Calculated properties

With r2SCAN meta-GGA, we obtain for the lanthanum platinum oxide LaPtO3 (Pbcm, orthorhombic) (remark: may be too low, without LO-TO splitting) an upper limit of the phonon spectrum of 674 cm-1. Calculations on EuSnF7 (P21) with r2SCAN meta-GGA yield an RMS atomic displacement (F, a axis, 298 K) of 0.146 Å, a b-axis RMS displacement of F at 298 K of 0.152 Å and an rms thermal displacement of F atoms parallel to c at 298 K of 0.121 Å. Calculations on Al2SeS2 (I41md) (at 600 K) with r²SCAN+rVV10 yield a median mean free path Λ of thermal energy carriers of 45 nm, a median velocity of the phonons responsible for heat conduction of 2.5 km s⁻¹ and a median relaxation time τ of the heat carriers of 19 ps. With r2SCAN meta-GGA, we obtain for the zinc platinum oxide Zn2PtO4 (Imma, orthorhombic) an upper limit of the phonon spectrum of 664 cm-1, a maximum ωLO(Γ) of 664 cm-1, an arithmetic mean of the phonon frequencies of 354 cm-1, a Debye temperature ΘD based on the mean phonon frequency ⟨ω⟩ of 680 K, a widest gap in the phonon density of states of 0 cm-1 and a vibrational energy at 0 K of 65.9 meV per atom.